a free-standing (111) slab of monoclinic (P21/c) Hf$_{0.5}$Zr$_{0.5}$O$_2$ with 5 cation layers (alternating Hf and Zr planes, 3 HCl adsorbed per 49 Å² cell on each surface) was studied in r²SCAN+rVV10 (remark: not checked against measurements), where its surface stress f along the 7.29 Å cell axis (f > 0 for tension) equals -1.04 N/m, its in-plane surface stress normal to the 7.29 Å lattice vector (positive = tensile) equals -2.08 N/m and its unsigned shear surface stress along the cell's 7.29 Å side equals 1.09 N/m.